Simulation summary

Within DFT (PBEsol), Rb4PCl (space group P-6m2) (at 1 GPa) is found to have a cell volume per atom of 32.6 Å3/atom.

Within DFT (PBE), CoPt3Ge4 (space group Pm) (-0.8% biaxial strain in the (010) plane) is found to have an a of 5.563 Å, a b lattice parameter of 3.719 Å, a unit-cell parameter c of 6.109 Å, a calculated density of 12.28 g/cm3, a nearest-neighbor distance averaged over all atoms of 2.451 Å and a minimum first-shell distance around Pt of 2.420 Å.

Within DFT (PBE), a 2D form of boron arsenide is found to have a calculated bandgap of 0.78 eV.

Within DFT (r2SCAN), anatase-type tin dioxide (-4.5% biaxial strain parallel to (100), zero out-of-plane strain) (remark: doubtful) is found to have an orientationally averaged effective hole mass (harmonic average) of 2.456 m_0.

Measurements on VB2 (P6/mmm) find a formation enthalpy of -203.67 kJ/mol (298 K). vanadium diboride (space group P6_3/mmc) was studied in PW91 (remark: doubtful: it includes the strain energy of another functional's geometry), where its enthalpy of formation equals -0.64 eV per atom.

Within DFT (PBE), ordered AlAs0.2Sb0.8 (space group Imm2) is found to have an orientationally averaged effective hole mass (harmonic average) of 0.313 m_0.

Co2NiMn (space group I4/mmm) (at the lattice parameters of Co2NiAl) was studied in rSCAN, where its calculated bandgap equals 0.00 eV.

Within PBE+D3(BJ), ordered WSe0.25S1.75 (space group Cm) (-3.6% biaxial strain parallel to (100), zero out-of-plane strain) is found to have a nearest-neighbor distance averaged over all atoms of 2.395 Å, a minimum first-shell distance around W of 2.382 Å and a first-shell W bond distance (max.) of 2.509 Å.

CaY2SnS6 (space group P-6m2) was studied in DFT (PBE), where its cell volume per atom equals 26.1 Å3/atom.

WVO4 (space group Pnc2) was studied in RPBE, where its total magnetic moment per atom equals 0.46 μB per atom.

As measured, LiNO3 (R-3c) has a density of 2.38 g/cm³ (298 K) and a = 4.68, c = 15.23 Å (G0_1 type). Within DFT (PBEsol), lithium nitrate (space group R-3c) is found to have a calculated density of 2.423 g/cm3, a nearest-neighbor distance averaged over all atoms of 1.435 Å, an a of 4.689 Å, a unit-cell parameter c of 14.89 Å and an average Li-site bond length (6 nearest neighbors) of 2.132 Å.

Within SevenNet-l3i5 (machine-learned potential), zinc-blende Si0.5Ge0.5 is found to have a cell volume per atom of 21.9 Å3/atom.

B11 TiAg (space group P4/nmm) (uniaxial strain ∥ [100]: -1.5%) was studied in PET-MAD-S 1.6 (machine-learned potential), where its lowest optical phonon frequency at Γ (imaginary shown as negative) equals 92.35 cm^-1.

RhCuAl (space group Pmmm) was studied in DFT (PBEsol), where its cell volume per atom equals 15.6 Å3/atom.

Measurements on LiCl (Fm-3m) at ambient pressure find a band gap of 9.5 eV (approximate, exciton absorption not clearly separated, optical absorption). Within GW (G₀W₀@LDA), rock-salt lithium chloride (space group Fm-3m) (pressurized to 12 GPa) is found to have a calculated bandgap of 9.59 eV.

ordered AlP0.25Sb0.75 (space group Amm2) was studied in DFT (PBE), where its enthalpy of formation equals -0.22 eV per atom.